First-principles data

1. AlMo5V6 (Immm, #71): r²SCAN+DMFT at 600 K with a fixed double counting, paramagnetic paramagnetic DMFT band gap 0.0 eV, correlation-induced mass enhancement calculated with DMFT 1.20, DMFT-calculated electronic heat capacity coefficient per f.u. 22.8 mJ/(mol K²), maximum instantaneous local moment along a single axis (DMFT) 1.81 Bohr magnetons, largest long-time local moment (z component, paramagnetic DMFT) 0.10 Bohr magnetons
2. CCr2DySi2 (P4/mmm, #123): DFT-PBEsol bulk modulus B 176 GPa
3. N5NaTa3 (Cmcm, #63): DFT-r2SCAN enthalpy of formation -1.2 eV atom⁻¹
4. BiNi2Sc5 (I4/mcm, #140), non-spin-polarized: DFT-r2SCAN density 5.60 g cm⁻³, cohesive energy per atom 4.44 eV atom⁻¹, Fermi-level density of states 1.154 per eV per atom
5. rock-salt VC (Fm-3m): DFT-r2SCAN net magnetization 0.0 Bohr magnetons per atom
6. LiO2Ta (R3m, #160): DFT-r2SCAN enthalpy of formation -2.6 eV atom⁻¹
7. AsBeNaO4 (I-4, #82): r²SCAN+rVV10 density 3.42 g cm⁻³, ΔE vs. competing phases -47 meV atom⁻¹, cohesive energy per atom 4.90 eV atom⁻¹
8. Br2Sr (Pnma, #62): DFT-r2SCAN modulus of rigidity (G) 10 GPa, Young's modulus 26 GPa